compound	case	theory	result
TS2 (Ge(OH)₃-OGe(OH)₃ + HF, Ge–O cleavage, GeO₂ cluster model, aq.)	no further explicit waters, etchant at 1 mol/L, associative path; at this point: Ge-O breaks and H transfer	B3LYP-D4/C-PCM	d(Ge–O) for the bond to the leaving group 2.065 Å; imaginary-mode frequency νi (magnitude) 1269 1/cm
second transition state in the aqueous cleavage of the Ge-O bond of Ge(GeH3)3-OH (a cluster model of germanium) by water	3 further explicit waters, in pure water, associative path; at this point: Ge-O breaks and 2 H transfers	B3LYP-D4/C-PCM	d(Ge–O) for the bond to the leaving group 2.373 Å; imaginary-mode frequency νi (magnitude) 316 1/cm
second transition state in the aqueous cleavage of the Ge-O bond of Ge(OH)3-OSiH3 (a cluster model of SiGe's oxide) by water	2 further explicit waters, in pure water, associative path; at this point: 2 H transfers	B3LYP-D4/C-PCM	d(Ge–O) for the bond to the leaving group 1.882 Å; imaginary-mode frequency νi (magnitude) 388 1/cm
the second transition state in the aqueous cleavage of the Ge-O bond of Ge(OH)3-OSiH3 (a cluster model of SiGe's oxide) by F⁻	no further explicit waters, etchant at 1 mol/L, associative path; at this point: Ge-O breaks	B3LYP-D4/C-PCM	d(Ge–O) for the bond to the leaving group 2.772 Å; imaginary-mode frequency νi (magnitude) 78 1/cm
the second transition state in the aqueous cleavage of the Ge-O bond of Ge(OH)F2-OSiH3 (a cluster model of SiGe's oxide) by HF2⁻	3 further explicit waters, etchant at 1 mol/L, associative path; at this point: Ge-F forms and H transfer	B3LYP-D4/C-PCM	d(Ge–O) for the bond to the leaving group 1.820 Å; imaginary-mode frequency νi (magnitude) 84 1/cm; incipient Ge–F bond length 2.586 Å; angle θ between the incipient bond and the bond to the leaving group (LG) 77 °
first intermediate in the aqueous cleavage of the Ge-O bond of Ge(GeH3)(OH)2-OGeH3 (a cluster model of germanium's native oxide) by HF	3 further explicit waters, etchant at 1 mol/L, associative path; at this point: adduct	B3LYP-D4/C-PCM	d(Ge–O) for the bond to the leaving group 1.812 Å; Ge–F distance to the incoming group 1.844 Å; new bond–leaving group bond angle 95 °
the intermediate in the aqueous cleavage of the Ge-O bond of Ge(OGeH3)(OH)2-OGeH3 (a cluster model of GeO2) by OH⁻	3 further explicit waters, etchant at 1 mol/L, associative path; at this point: adduct	B3LYP-D4/C-PCM	d(Ge–O) for the bond to the leaving group 1.826 Å
first transition state in the aqueous cleavage of the Ge-O bond of Ge(OH)3-OSiH3 (a cluster model of SiGe's oxide) by F⁻	2 further explicit waters, etchant at 1 mol/L, associative path; at this point: Ge-F forms	B3LYP-D4/C-PCM	d(Ge–O) for the bond to the leaving group 1.793 Å; imaginary-mode frequency νi (magnitude) 117 1/cm; incipient Ge–F bond length 2.498 Å; angle θ between the incipient bond and the bond to the leaving group (LG) 172 °
third intermediate in the aqueous cleavage of the Ge-O bond of Ge(OH)F2-OSiH3 (a cluster model of SiGe's oxide) by water	3 further explicit waters, in pure water, associative path; at this point: adduct	B3LYP-D4/C-PCM	d(Ge–O) for the bond to the leaving group 1.879 Å
Ge(SiH₃)₃-OH cluster model of SiGe at the second transition state of Ge–O cleavage by F⁻(aq)	3 further explicit waters, etchant at 1 mol/L, associative path; at this point: H transfer	B3LYP-D4/C-PCM	d(Ge–O) for the bond to the leaving group 2.318 Å; imaginary-mode frequency νi (magnitude) 336 1/cm
TS1 for H₃O⁺ acid hydrolysis of the Ge-O bond in Ge(OH)₃-OGe(OH)₃, a GeO₂ cluster model, in water	2 further explicit waters, etchant at 1 mol/L, associative path; at this point: Ge-O forms	B3LYP-D4/C-PCM	d(Ge–O) for the bond to the leaving group 1.780 Å; imaginary-mode frequency νi (magnitude) 77 1/cm; incipient Ge–O bond length 2.383 Å; angle θ between the incipient bond and the bond to the leaving group (LG) 86 °
second activated complex formed as water breaks the Ge–O bond of GeH₂(SiH₃)-OH (a cluster mimicking SiGe) in an aqueous medium	3 further explicit waters, in pure water, associative path; at this point: Ge-O breaks and 2 H transfers	B3LYP-D4/C-PCM	d(Ge–O) for the bond to the leaving group 2.257 Å; imaginary-mode frequency νi (magnitude) 289 1/cm